Calculated properties

compound  space group  system  method  result
Al1 As3 In5 Sb3  Pm, no. 6  neutral In-site vacancy (V_In) (site 2 of 5), 24-atom supercell  PBEsol  calculated gap between the highest occupied and lowest unoccupied levels 0.000 eV
copper sulfate  -  neutral O-site vacancy (V_O) (2-fold site) in a sheet, 24-atom supercell  HSE06  calculated gap between the highest occupied and lowest unoccupied levels 2.721 eV; net spin magnetic moment per cell 4 Bohr magnetons; largest single-site spin moment (m_max) 0.754 Bohr magnetons
beta-mercury sulfide  F-43m, no. 216  -  LDA  calculated gap between the highest occupied and lowest unoccupied levels 0.000 eV
8H-SiC  P63mc  Mn substituting for Si (site 2 of 4), 12.5% Mn  r2SCAN+SOC  calculated gap between the highest occupied and lowest unoccupied levels 0.000 eV